DFT results

the aqueous cleavage of the Si-N bond of Si(NH2)F2-N(SiH3)2 (a cluster model of silicon nitride) by HF2⁻ with NH4⁺, 3 further explicit waters, etchant at 1 mol/L, its parts already together, associative path by ωB97M-V/SMD//B3LYP-D4 (remark: this method missed its lab check) -> G(INT4, adduct) − G(separated reactants) at 25 °C -48.7 kJ/mol, Gibbs free energy of the fifth transition state (Si–N bond cleavage) relative to the separated reactants at 25 °C -33.7 kJ/mol, product-complex free energy at 25 °C, referenced to the free reactants -106.2 kJ/mol